First-principles data

calcium aluminum oxide (CaAl₂O₄) (P2₁/m, no. 11) by GGA-PBEsol => low-frequency dielectric constant 10
Al₂InGaTe₂SeS (Cm, no. 8) by PET-OMat-S+D3(BJ) (machine-learned potential) => bulk modulus B 27 GPa
Ni2Si (Fm-3m), on the lattice of Ir2Si by PBEsol+DMFT => largest screened d-shell local moment in the paramagnetic phase 0.090 μB, maximum equal-time d-shell moment 1.015 μB, m*/m_band 1.415
tin silicide (Sn₂Si₃) (C2/m, no. 12) by GGA-PBEsol => ΔHf 0.1 eV/atom
cesium potassium lithium telluride (CsKLi₂Te₂) (P4mm, no. 99) by GGA-PBEsol => calculated minimum direct band gap 2.255 eV
Cu₂ZnSiS₄ (Pc, no. 7), (100) in-plane biaxial strain of +2.4% by SevenNet-l3i5 (machine-learned potential) => E(ε) − E(0) 7.173 meV per atom, mean in-plane normal stress in the tension-positive convention 2.567 GPa
Cd2Hg2STe3 (R3m) by r²SCAN => V/N 33 A^3/atom
beryllium bismuth oxide (BeBiO₃) (R3, no. 146) by GGA-PBEsol (remark: doubtful) => average high-frequency dielectric constant 7.428, orientationally averaged refractive index in the long-wavelength limit 2.725
wurtzite BeTe by PET-OMAD-S (machine-learned potential) => elastic modulus C44 34.02 GPa, highest phonon frequency at q = 0 for the cell used in the calculation 511.8 cm-1, νH 0.222, longitudinal acoustic velocity (polycrystalline average) 4.695 km s⁻¹, polycrystalline shear wave velocity 2.808 km s⁻¹, θD from elastic constants 329.5 K
Rb₂AsCl₅ (I4mm, no. 107) by HSE => calculated minimum direct band gap 4.367 eV
hafnium molybdenum silicide (Hf₃MoSi₂) (Cmmm, no. 65) by r2SCAN+SOC (remark: doubtful: it includes the strain energy of another functional's geometry) => ΔHf -0.5 eV/atom
Zr2Hf2CoIrSi4 (C222), on the lattice of Zr2Ta2CoIrSi4 by HSE => calculated VBM–CBM gap 0.0 eV
aluminum lutetium oxide (AlLuO₃) (P6̄m2, no. 187) by DFT-LDA (remark: doubtful: it includes the strain energy of another functional's geometry) => ΔHf -3.3 eV/atom
intermetallic TaRu₃Ga₂ (P4/mmm, no. 123) by HISS => G_Hill 134.6 GPa, modulus of elasticity (Hill average) 343.8 GPa, elastic modulus C11 482.2 GPa, elastic modulus C12 157.6 GPa, elastic modulus C13 149.9 GPa, elastic modulus C33 442.2 GPa
Ba₂SrCaBi₂Br₂ (R3m, no. 160) by r²SCAN (remark: doubtful) => hole effective mass (harmonic mean over directions) 3.206 m_e
strontium molybdenum selenide (SrMoSe₄) (I4₁/a, no. 88) by r2SCAN+D3(BJ)-ATM (remark: doubtful) => average high-frequency dielectric constant 8.199, orientationally averaged refractive index in the long-wavelength limit 2.864
intermetallic NbPt₂Cu (P4/mmm, no. 123) by GGA-PBEsol => out-of-plane (c-axis) ρλ product 4.988 10⁻¹⁶ Ω m²
BeMg4S5 (I-4m2) by TASK => hole effective mass (harmonic mean over directions) 1.020 m_e
W3S8O (Cmmm), at 8 GPa by GGA-PBEsol => V/N 24 A^3/atom
Cu3Sn (P63/mmc), -2% biaxial strain in the (0001) plane by WC (remark: doubtful) => near-Fermi-level density of states (DOS, window half-width ≈ 0.2 eV) 0.295 states/eV per atom
barium niobium oxide (Ba₄Nb₂O₉) (P6₃/m, no. 176) by r²SCAN => ΔHf -3.1 eV/atom
PbSi₄C₄Sn (P3m1, no. 156), cell parameters taken from GeSi₄C₄Sn by optB88-vdW => near-Fermi-level density of states (DOS, window half-width ≈ 0.2 eV) 0.351 states/eV per atom
AuBiOS (Cmme, no. 67) by HSE => V/N 18 A^3/atom
intermetallic BaPtCuZn (R3m, no. 160) by r²SCAN => out-of-plane (c-axis) ρλ product 39.79 10⁻¹⁶ Ω m²
Ga₃AlAs₃P (R3m, no. 160) by GGA-PBEsol (remark: without LO-TO splitting) => highest phonon wavenumber at q = 0 (without LO–TO splitting) 427 cm-1
Ca2AuZn2 (Immm) by r²SCAN => crystallographic density Dx 6.056 g/cc, average distance from each atom to its closest neighbor 2.804 Å, a-axis length 4.616 Å, unit-cell parameter b 5.174 Å, length of lattice vector c 9.366 Å, average nearest-neighbor distance at the 4-coordinate Au site 2.659 Å
hafnium tin oxide (Hf₃SnO₈) (P4̄3m, no. 215) by HSE12s+SOC => calculated VBM–CBM gap 6.3 eV
intermetallic Cu₃Ni₂ (C2/m, no. 12), cell parameters taken from Mo₃Ni₂ by EAM (force field) (remark: without LO-TO splitting) => highest phonon wavenumber at q = 0 (without LO–TO splitting) 175 cm-1
Cs₂MnF₂Cl₄ (I4/mmm, no. 139) by PBEsol+U => magnetic moment per atom 0.3 Bohr magnetons per atom
Mg2HfIn (C2/m) by HSE => calculated VBM–CBM gap 0.0 eV
intermetallic PtRuCuAl₃ (Pmm2, no. 25) by GGA-PBEsol => bulk modulus B 143 GPa
cesium zinc bismuth bromide (CsZnBiBr₆) (P312, no. 149) by GGA-PBEsol => ΔHf -1.2 eV/atom